First-principles data

| Formula | Case | Method | Remark | Bader charge of Co (ground state) [e] | Bader charge of Co (with the core hole, counting its charge) [e] |
|---|---|---|---|---|---|
| pristine CoSi$_{2}$(111) terminated by a complete Si–Co–Si triple layer | surface Co atom (bonded to 7 Si, and to I of the adsorbate; 0.4 Å below the adsorbate-free surface's top heavy atom) beside intact adsorbed HI, areal coverage of 0.91 per square nanometer | r2SCAN on r2SCAN+rVV10 geometries | at best metastable, as a reacted form is lower | -0.76 | -0.52 |